DFT results

formula  case  method  remark  result
alpha-cristobalite SiO₂ (101) surface carrying 4.9 × 10¹⁴ single silanols/cm²  band of the Hf-O stretch of OH bonded to Hf (mixed with the bend of OH bonded to Hf; the 2nd highest in wavenumber of 3 such; one mode per cell) at the reacting site before the step Hf-O-H* + GaMe3 → Hf-O-GaMe2* + CH4 (earlier: HfCl4 binds at O-H and loses Cl as HCl, then H2O replaces the grafted group's Cl with OH, releasing HCl (three times)), slab model with a cell area of 1.6 nm²  GGA-PBEsol  not checked against measurements; less sure, as it couples to atoms that were held; rough, from few k-points  infrared intensity (per cell, summed over both in-plane directions) 52 km/mol
amorphous HfO2 with 6.7 OH per nm²  Cl atom (in Cl5W; bonded to W; Cl-W 2.34 Å) of reacted WCl6 (split into Cl5W (on Hf and O) and Cl (on Hf)), coverage 0.84 per nm²  HSE06 ΔSCF on r²SCAN+rVV10 geometries  not checked against measurements; one small patch, and a learned potential made the glass; other products may be lower; less sure, as electrons probably drifted into a level that the hole pulls down  core-level Cl 2p3/2 binding-energy shift (relative to Cl bonded to W in gaseous WCl6) -2.27 eV